1. Hf3ZrS5Se3 (space group No. 156), Hf-site vanadium (site 2 of 3), 1/9 substitution: DD-RSH-CAM (remark: doubtful: the moment doesn't fit the electron count, so bands are partly filled on this k-mesh) computed gap between the highest occupied and lowest unoccupied levels 0.000 eV, net μ_spin per cell 2 Bohr magnetons, max. atomic spin moment ms 1.888 Bohr magnetons
2. MgHg5SeTe5 (space group P1): r2SCAN+D3(BJ) computed gap between the highest occupied and lowest unoccupied levels 0.000 eV
3. HgSnAs2 (space group No. 122), neutral He interstitial defect, cell size N_atoms = 32: HSE06 computed gap between the highest occupied and lowest unoccupied levels 0.017 eV
4. RbKPdBr4 (space group No. 47): PBEsol computed gap between the highest occupied and lowest unoccupied levels 1.255 eV
5. NaLiZnO2 (space group No. 156), Zn-site Cu, 1/9 substitution: CAM-B3LYP computed gap between the highest occupied and lowest unoccupied levels 6.064 eV, net μ_spin per cell 1 Bohr magnetons, max. atomic spin moment ms 0.717 Bohr magnetons
6. Sn5Ge2Si5 (space group No. 1), neutral Ge on the Sn site (site 2 of 5), cell size N_atoms = 24: HSE06 computed gap between the highest occupied and lowest unoccupied levels 0.072 eV
7. SnGe12Si3 (space group No. 6), Ge-site Al (site 9 of 12), 1/24 substitution: GFN1-xTB (tight binding) computed gap between the highest occupied and lowest unoccupied levels 0.000 eV
8. CsYbS2 (space group R-3m), As substituting for S, 1 in 14: PBE0 (remark: 4f levels left out; 4f moments left out) computed gap between the highest occupied and lowest unoccupied levels 1.603 eV, net μ_spin per cell 1 Bohr magnetons, max. atomic spin moment ms 0.335 Bohr magnetons
9. K2MgH4Cr2O10 (space group No. 2), O-site As (site 3 of 5), 1/20 substitution: HSE06 computed gap between the highest occupied and lowest unoccupied levels 1.429 eV, net μ_spin per cell 1 Bohr magnetons, max. atomic spin moment ms 0.241 Bohr magnetons
10. MgHg3Se2Te2 (space group No. 25), Se-site P (next to 4 Hg), 1/8 substitution: PBEsol computed gap between the highest occupied and lowest unoccupied levels 0.000 eV
11. Ti2VO5 (space group No. 15): r²SCAN computed gap between the highest occupied and lowest unoccupied levels 0.000 eV
12. Ga3Al5As6Sb2 (space group Cm), Te substituting for Sb (next to 3 Al and 1 Ga), 1 in 6: HSE06 computed gap between the highest occupied and lowest unoccupied levels 0.000 eV